Computed values

r²SCAN gives Rb3TaO4 in No. 198 a formation energy from the elements of -2.40 eV/atom.
r²SCAN gives Ba2SrO(O2)2 (001) in No. 139 a H2O adsorption energy of -0.42 eV.
r²SCAN predicts that BaSc8C4 in P21/m has a mean atomic volume of 22.2 Å3/atom.
r²SCAN predicts that Mg2TaIr2 in I4/mmm has a G-modulus of 69 GPa and a modulus of elasticity of 167 GPa.
DD-r²SCANH predicts that La2SmO3I3 in No. 67 (remark: 4f levels left out) has a bandgap difference (lowest direct − fundamental, DD-r2SCANH) of 0.02 eV.
r²SCAN+U gives GeV2MoO10 in No. 2 (element: O, face: (0 0 1)) an energy to create one oxygen vacancy on a crystal facet of 2.78 eV.
r²SCAN+rVV10 predicts that Sr2PtZn in No. 194 has a mean atomic volume of 32.5 Å3/atom.
HSE predicts that In15IrO24 in No. 148 has a magnetization M of 0.00 μB/atom.